DFT results

Within SevenNet-0 (machine-learned potential), V2MnNi3Ga2 (#224) is found to have a mean atomic volume of 12.1 Å3/atom.

ordered Hf0.5Zr0.5SSe (#8) was studied in vdW-DF3-opt2 (remark: doubtful: it includes the strain energy of another functional's geometry), where its formation enthalpy equals -1.55 eV/atom.

Within rVV10, the point defect Na_Pt in Cu3Au-type PtCu3 (x_Na = 25%) is found to have an average DOS within approximately ±0.4 eV of the Fermi level of 0.361 states/eV per atom.

Y2Co4Si3P (#99) was studied in DFT-LDA, where its average DOS within approximately ±0.4 eV of the Fermi level equals 0.663 states/eV per atom and its maximum atom-resolved spin moment equals 0.180 Bohr magnetons.

The point defect Bi_Te (next to 1 Mo and 2 Nb) in NbMo3Se6Te2 (#1) (sublattice concentration 1/4) was studied in HSE06+D3(BJ) (remark: doubtful: it includes the strain energy of another functional's geometry), where its substitution energy E_sub equals 0.76 eV.

Within HSE06 hybrid DFT, the neutral point defect Sn_Pd in PdCuSn2 (#164) (36-atom supercell, referenced to the pure elements) (remark: doubtful: it includes the strain energy of another functional's geometry) is found to have a formation enthalpy of 2.22 eV.

Within HSEsol, the (100) surface of CrRu2 (C2/m) (13.9 Å film) (remark: doubtful: it includes the strain energy of another functional's geometry) is found to have a surface energy per unit area of 3.20 J m-2.

KAuCl2 (#194) was studied in PET-OMAD-S (machine-learned potential), where its C11 equals 11.39 GPa, its C12 equals 9.66 GPa, its C13 equals 10.94 GPa, its C33 equals 21.06 GPa and its C44 equals -1.65 GPa.

Cd2Zn2S3Se (R3m) was studied in SevenNet-0 (machine-learned potential), where its mean atomic volume equals 24.0 Å3/atom.

Within MS-PBEl, the neutral point defect N_i in Ag3Ga2Al6 (#166) (44-atom supercell, referenced to the pure elements) (remark: doubtful: it includes the strain energy of another functional's geometry) is found to have a formation enthalpy of -1.04 eV.

the PtNi2Cu3(11-20) surface (#156) (3.9 Å thick film) was studied in DFT (PBEsol), where its average distance from each atom to its closest neighbor equals 2.398 Å, its geometric slab thickness excluding atomic radii equals 2.706 Å and its separation of the closest pair of atoms equals 2.214 Å.

Cd substituting for Mn (next to 4 Co and 4 Mn) in Mn2CoAl (F-43m) (1 in 16) was studied in PBEsol+DMFT, where its highest long-lived on-site d-electron moment in the paramagnetic (PM) phase equals 3.273 Bohr magnetons and its maximum equal-time d-shell moment equals 3.497 Bohr magnetons.